Computed values

With revM06, we obtain for CsHgAlF6 [P312] a calculated largest E_g near the Fermi energy of 7.543 eV and a calculated highest occupied to lowest unoccupied eigenvalue gap of 7.543 eV.

With r2SCAN+D3(BJ)-ATM, we obtain for Sb substituting for S (site 5 of 8) in CdHg2Zn5S8 [P3m1] (1 in 24) a calculated largest E_g near the Fermi energy of 0.596 eV and a calculated highest occupied to lowest unoccupied eigenvalue gap of 0.000 eV.

With HSE06, we obtain for vanadium incorporated on the Nb sublattice in K3Ta2NbO9 [Cmmm] (substituted fraction x = 1/4) a calculated largest E_g near the Fermi energy of 2.685 eV and a calculated highest occupied to lowest unoccupied eigenvalue gap of 2.685 eV.

Calculations on Cl substituting for I (1-fold site) in AgTl2I3 [R-3] (1 in 18) with r2SCAN yield a calculated largest E_g near the Fermi energy of 2.681 eV and a calculated highest occupied to lowest unoccupied eigenvalue gap of 2.681 eV.

With LDA, we obtain for a neutral As vacancy (site 2 of 5) in In2Ga4PAs5 [Cm] (36-atom cell) a calculated largest E_g near the Fermi energy of 0.282 eV and a calculated highest occupied to lowest unoccupied eigenvalue gap of 0.000 eV.

With r2SCAN, we obtain for neutral Li at an interstitial site (Li_i) in TiSn3S6Se2 [R-3m] (supercell of 24 atoms) a calculated largest E_g near the Fermi energy of 0.593 eV and a calculated highest occupied to lowest unoccupied eigenvalue gap of 0.000 eV.

Calculations on neutral Ga on the Al site (GaAl) in Al2GaB3N6 [P31m] (supercell of 36 atoms) with PBEsol yield a calculated largest E_g near the Fermi energy of 3.829 eV and a calculated highest occupied to lowest unoccupied eigenvalue gap of 3.829 eV.

With WC, we obtain for Au substituting for Cd in CdZn3S2Se2 [Cm] (1 in 4) a calculated largest E_g near the Fermi energy of 1.243 eV and a calculated highest occupied to lowest unoccupied eigenvalue gap of 0.000 eV.

With r2SCAN+D4, we obtain for Cd substituting for Ga (site 3 of 3) in InGa3Se4 [P63mc] (1 in 18) a calculated largest E_g near the Fermi energy of 0.757 eV and a calculated highest occupied to lowest unoccupied eigenvalue gap of 0.000 eV.

With HSE06, we obtain for Bi substituting for Ge in Zn2Ge2PAs3 [C2] (1 in 8) a calculated largest E_g near the Fermi energy of 0.293 eV and a calculated highest occupied to lowest unoccupied eigenvalue gap of 0.000 eV.

With DD-RSH-CAM, we obtain for a neutral native Ca interstitial (Ca_i) in α-CaB2H8 [Fddd] (supercell of 44 atoms) a calculated largest E_g near the Fermi energy of 6.369 eV, a calculated highest occupied to lowest unoccupied eigenvalue gap of 0.000 eV, a net spin magnetic moment per cell of 0.000 μ_B and a largest atomic spin magnetic moment of 0.000 μ_B.

Calculations on Ag2HgSnSe4 [Pmn21] with HSE06 yield a calculated largest E_g near the Fermi energy of 0.440 eV and a calculated highest occupied to lowest unoccupied eigenvalue gap of 0.440 eV.

Calculations on Cd2HgS2Se [Cmc21] with HSE06 yield a calculated largest E_g near the Fermi energy of 1.359 eV and a calculated highest occupied to lowest unoccupied eigenvalue gap of 1.359 eV.

Calculations on C substituting for P in K2NaInP2 [C2/c] (1 in 8) with PBEsol yield a calculated largest E_g near the Fermi energy of 0.357 eV and a calculated highest occupied to lowest unoccupied eigenvalue gap of 0.357 eV.

With r2SCAN, we obtain for a neutral vacant O site (VO) (next to 1 Ge and 1 Ti) in ordered Zr0.5Ti0.5GeO4 [P2] (supercell of 24 atoms) a calculated largest E_g near the Fermi energy of 1.546 eV and a calculated highest occupied to lowest unoccupied eigenvalue gap of 1.546 eV.

Calculations on Ta incorporated on the Ge sublattice (TaGe) in Bi2Ge3O9 [P6_3/m] (substituted fraction x = 1/6) with TASK yield a calculated largest E_g near the Fermi energy of 4.409 eV and a calculated highest occupied to lowest unoccupied eigenvalue gap of 0.000 eV.